compound	space group	functional	result
GaNbIr₂	I4/mmm	phonons alone in r2SCAN, at 300 K	electron MFP at 300 K 9.2 nm
CuLaSb₂	P4/nmm	r²SCAN	ω_log (r2SCAN) 8.3 meV; clean-limit London penetration depth (r2SCAN) 52 nm; ξ0 (clean limit, r2SCAN) 547 nm; superconducting gap variation over the Fermi surface (r2SCAN) 141 %; r2SCAN product λ⟨ω²⟩ of EPC constant and mean square phonon frequency 70 meV²